DFT results

Within r²SCAN, the (010) surface of Ta2Mo3 (Fmmm) (9.2 Å film) (remark: doubtful: it includes the strain energy of another functional's geometry) is found to have a surface energy of 2.78 J/m².
CuAl3(010) (R-3m) (d_slab = 7.0 Å) was studied in GGA-PBEsol, where its surface energy equals 1.16 J/m².
Within GGA-PBE, a neutral Ga vacancy defect (8-fold site) in Li4PtPdGa2 (R3m) (periodic cell with 32 atoms) is found to have a mean outward shift of the defect site's first shell of neighbours of -0.179 Å and a largest shift of a host atom of 0.706 Å.
Mo2C (Pbcn) was studied in GGA-PBEsol, where its density of states within about 0.4 eV of the Fermi level equals 0.560 states/eV per atom.